Calculated properties

Calculations on the calcium-magnesium pair (Ca_Ga–Mg_Ga) in wurtzite gallium nitride (charge 0, spin 1, about C1 symmetry, nucleus: Ga with 4 N at 1.92 to 1.96 Å, 4.02 Å from the atom with the most spin) with PBEsol on HSE06 geometries yield a ⁶⁹Ga quadrupolar coupling constant CQ of 12.4 MHz and an atomic spin population (Voronoi partitioning) of -0.001 electrons.